Simulation summary

1. amorphous In-Ga mixed oxide with a molar In-to-Ga ratio of 2:1, O atom (bonded to 3 In and 1 Ga; 3.86 Å from the defect) at an O vacancy (charge 0; the missing O was bonded to 2 In and 1 Ga; nearest metals In at 1.7 Å, Ga at 1.9 Å, In at 2.4 Å, In at 3.4 Å and In at 3.4 Å): HSE06 on r²SCAN geometries (remark: such values missed their lab check; a learned potential made the glass; it may ionize in a larger cell) ¹⁷O C_Q -2.20 MHz
2. alpha-quartz silicon(IV) oxide, defect pair of a C dopant on an O site and Cu in an interstitial position, net spin moment: 1 μB for charge +2, 2 μB for charge +1: HSE06 (remark: may be a broken-symmetry spin state; the spin is unsure; such energies were too low in their lab check) classical (Franck-Condon) emission energy for radiative electron capture at charge +2 5.71 eV, vertical photoionization energy for hole emission from charge state +2 2.11 eV
3. an O vacancy near the interface of HfO2 on GaN(0001), 0.8 Å into the amorphous HfO2 from interface 1, the Ga face, (0001), of GaN against HfO2: r²SCAN (remark: one site in one model; includes a wider rearrangement of the stack; a lower structure may be missing; the same calculation in HSE06 missed its lab check) E(+2/0) − EV, with EV of GaN 1.43 eV
4. amorphous InGaZnO4 generated with a cooling rate of 3 K/ps, In atom (bonded to 6 O; 3.49 Å from the defect) at an O vacancy holding one H (charge -1; as H on metal; the missing O was bonded to 3 Ga; nearest metals Ga at 1.7 Å, Ga at 2.0 Å, Ga at 2.2 Å, Ga at 3.0 Å and Zn at 3.3 Å): r²SCAN (remark: such values missed their lab check, which had only other elements; a learned potential made the glass; metals trap two of the electrons, and in HSE06 such forms are almost never as stable as charge +1) C_Q(¹¹⁵In) -166 MHz, ηQ 0.79
5. CH2CHCH2/RhSi(011) (MnP-type, b < a < c setting, Si-terminated) with 6.3 Cl/nm² preadsorbed, 1.58 nm² surface supercell: optB88-vdW//rev-vdW-DF2 (remark: the same calculation in rev-vdW-DF2 missed its lab check on clean surfaces) formation energy referenced to gas-phase CH4 and H2 2.75 eV, weakening of adsorption relative to the clean surface (positive if weaker) 0.64 eV
6. V_O+NH defect near the interface of orthorhombic-phase Hf0.5Zr0.5O2(100) on amorphous Al2O3, 0.7 Å deep in a-Al2O3, measured from interface 1: HSE06 (remark: one site in one model; not checked against measurements) NH-radical binding energy (bound if >0), q = +1 before and after binding 3.46 eV, NH-radical binding energy (bound if >0), q = 0 before and after binding 6.25 eV, binding energy (positive if bound) relative to a free NH radical (Fermi level at the CBM of orthorhombic Hf0.5Zr0.5O2) 6.25 eV
7. Al(CH3CH(CH2)CH3)3 adsorbed on Al/Sc-terminated Al3Sc(111) precovered with 5.4 I per nm², 2.03 nm² surface supercell: r²SCAN+rVV10//rev-vdW-DF2 (remark: the same calculation in rev-vdW-DF2 missed its lab check on clean surfaces) adsorption energy E_ads (negative = bound) -0.81 eV
8. aqueous Si-N bond-breaking etch reaction between two HF molecules and the Si(NHSiH3)(NH2)2-NHSiH3 cluster model of SiN_x, 1 M pre-complexed etchant, +3 explicit H2O, associative route: ωB97M-V/C-PCM//B3LYP-D4 (remark: this method missed its lab check; probably overstates the barrier, as another protonated group would leave first; ωB97M-V's Si-N barriers are far below those from measured etch rates) ΔG‡ at 25 °C (maximum rise in G from the reactants or any prior minimum) 43.3 kJ/mol, log10 of the Eyring rate constant per bond (s⁻¹) at 25 °C and 1 M preassociated etchant 5.2